Simulation summary

fcc Au Σ5(310)[001] symmetric tilt grain boundary by LAK + Landauer transport (remark: the same calculation in r2SCAN missed its lab check) => specific resistance 0.190 fΩ m², mean electron reflection probability 14.5 %, Landauer conductance per area 0.7595 ×10¹⁵ S/m²
Σ33 (441)[1-10] symmetric tilt grain boundary in CsCl-type IrAl by PBEsol + SOC + Landauer transport (remark: the same calculation in r2SCAN missed its lab check on pure metals' clean boundaries; may not be converged) => specific resistance 8.27 fΩ m², mean electron reflection probability 71.7 %, Landauer conductance per area 0.08665 ×10¹⁵ S/m²
the Σ7 (321)[-111] symmetric tilt grain boundary in fluorite CoSi2 by PBEsol + Landauer transport (remark: the same calculation in r2SCAN missed its lab check on pure metals' clean boundaries) => specific resistance 1.89 fΩ m², mean electron reflection probability 60.7 %, Landauer conductance per area 0.3202 ×10¹⁵ S/m²
asymmetrical 37° grain boundary (-1 -1 2 1)/(-1 1 0 0) of hcp Ru by r2SCAN + Landauer transport (remark: this method missed its lab check) => specific resistance 0.859 fΩ m², mean electron reflection probability (incident from the (-1 -1 2 1) grain) 57.9 %, mean electron reflection probability (incident from the (-1 1 0 0) grain) 54.2 %, Landauer conductance per area 0.6527 ×10¹⁵ S/m²
[1-100]-tilt symmetric grain boundary on (11-22) in hcp-Hf by PBEsol + Landauer transport (remark: the same calculation in r2SCAN missed its lab check) => specific resistance 3.12 fΩ m², mean electron reflection probability 62.8 %, Landauer conductance per area 0.2011 ×10¹⁵ S/m²
MnP-type NiSi(010) / about 5 Å of melt-quenched TiN / MnP-type NiSi(010) junction, 3 small samples averaged, order bottom to top, close-packed directions aligned by r2SCAN + Landauer transport (remark: this method missed its lab check on sharp joins of pure metals; a learned potential made the glass; the film has reacted with the leads) => specific resistance 4.39 fΩ m²
fcc Ir(111) / Si-terminated fluorite NiSi2(111) junction, written bottom/top, 13:7 surface unit cells matched, mismatch strain up to 1.4%, each crystal twisted by 5° from the previous one (close-packed rows) by r2SCAN + Landauer transport (remark: this method missed its lab check on sharp joins of pure metals; an idealized interface) => specific resistance 2.46 fΩ m², mean electron reflection probability (incident from the lower Ir) 84.7 %, mean electron reflection probability (incident from the upper NiSi2) 54.2 %, Landauer conductance per area 0.2823 ×10¹⁵ S/m²
Σ73 (981)[-111] symmetric tilt grain boundary in bcc Mo by PBEsol + Landauer transport (remark: the same calculation in r2SCAN missed its lab check) => specific resistance 0.476 fΩ m², mean electron reflection probability 36.5 %, Landauer conductance per area 0.7664 ×10¹⁵ S/m²
Ni substituting for Al at the asymmetric 35.4° grain boundary (1 -4 1)/(-11 -4 5) (Σ27) in CsCl-type NiAl, lowest arrangement found, 1.92 antisite atoms per nm² by r2SCAN + Landauer transport (remark: this method missed its lab check on pure metals' clean boundaries) => specific resistance 0.792 fΩ m², mean electron reflection probability (incident from the (1 -4 1) grain) 43.9 %, mean electron reflection probability (incident from the (-11 -4 5) grain) 45.3 %, Landauer conductance per area 0.5629 ×10¹⁵ S/m²
Ru-rich (2 1 0) antiphase boundary with displacement vector 1/2[1 -1 1] in CsCl-type RuAl by LAK + Landauer transport (remark: the same calculation in r2SCAN missed its lab check on pure metals' clean boundaries) => specific resistance 2.04 fΩ m², mean electron reflection probability 73.1 %, Landauer conductance per area 0.3582 ×10¹⁵ S/m²
bcc Mo(110) / 4 atomic planes of hcp Ti(0001) / fcc Cu(111) junction, stacking sequence from the bottom, 10:9:12 surface-cell match, coherency strain at most 1.9%, relative azimuthal rotation of close-packed rows between neighbours 0° then 29° by LAK + Landauer transport (remark: the same calculation in r2SCAN missed its lab check on sharp joins of pure metals; an idealized interface) => specific resistance 5.79 fΩ m², mean electron reflection probability (incident from the lower Mo) 86.8 %, mean electron reflection probability (incident from the upper Cu) 86.6 %, Landauer conductance per area 0.1496 ×10¹⁵ S/m²
asymmetric 33.6° grain boundary (-2 -13 5)/(-3 -3 2) (Σ33) in CsCl-type ScAl by PBEsol + Landauer transport (remark: the same calculation in r2SCAN missed its lab check on pure metals' clean boundaries; a lower structure may exist; may depend on the cell's size; a form of nearly equal energy has another resistance) => specific resistance 4.19 fΩ m², mean electron reflection probability 61.3 %, Landauer conductance per area 0.1463 ×10¹⁵ S/m²